Simulation summary

When Zr2MoN3 (space group P-3m1) is calculated with optB88-vdW, the near-Fermi-level density of states (DOS, window half-width ≈ 0.2 eV) is 0.532 states/eV per atom.